Calculations on CoNi3B4 (space group Cm) with RPA@r2SCAN yield an energy of mixing ΔE_mix (reference states: CoB and NiB, both in space group Cmcm) of -3.675 meV/atom.